DFT results

a shorted capacitor of polar (Pca21) Hf0.5Zr0.5O2 (001) between Ti-ended TiN(111) electrodes, 8 cation planes thick, ordered alloy, rock-salt TiN strained to fit the film, abrupt single-domain model, polarization counted from cubic fluorite, with W in place of all the outermost cations and 1 O added for each outermost cation at its top interface / TASK on r²SCAN+rVV10 geometries (remark: not checked against measurements; sensitive to spin; such voltages were far off in lab checks, mostly with the wrong sign) / built-in voltage (top electron barrier minus bottom, at zero displacement field): 1.81 V